Calculated properties

GaAs(110), with one OH on each top Ga and one H on each top As, etch step *Ga + *AsH + HF(g) + NH3(g) → *Ga-F + *AsH-H + NH3(g) (HF splitting its H-F bond over Ga and AsH, with NH3 as the proton's relay), 1.35 nm² cell
functional: r2SCAN+rVV10
remark: not checked against measurements; the surface is metastable, as it has a lower form
E_a from an intermediate: 2.08 eV
transition-state energy relative to the separated reactants: 0.49 eV